DFT results

Compound; Symmetry; System; Method; Remark; Defect formation energy [eV]
rhombohedral TlBiS2; R-3m; neutral Bi on the Tl site (BiTl), +1.5% biaxial (0001) strain, 28-atom supercell, elemental reference states; r²SCAN; doubtful: it includes the strain energy of another functional's geometry; 1.4
chalcopyrite MgSiN2; -; neutral vacancy on the Mg sublattice (VMg), relative to the pure elements, supercell of 32 atoms; PBE+D3; doubtful: it includes the strain energy of another functional's geometry; 5.9
α-ScHO2; -; neutral vacancy on the H sublattice (VH), relative to the pure elements, supercell of 32 atoms; SevenNet-0 (machine-learned potential); -; 2.4
rhombohedral ScAl3O6; R3; neutral vacancy on the Al sublattice (VAl) (site 1 of 3), relative to the pure elements, supercell of 40 atoms; SevenNet-0 (machine-learned potential); -; 11.3